DFT results

Task: estimate the hybrid DFT (HSE06) result for a pair made of Ga-site Fe and an interstitial Li atom in GaN (charge +1, spin 5/2, about Cs symmetry, nucleus: Ga with 4 N at 1.94 to 1.95 Å, 3.19 Å from the atom with the most spin, mean of 2 alike, the higher in isotropic coupling's size of 2 such) (remark: the isotropic part lacks core polarization).
Answer: A_iso(⁶⁹Ga) 6.21 MHz and ⁶⁹Ga anisotropic hyperfine parameter b (A∥ = a + 2b) 0.98 MHz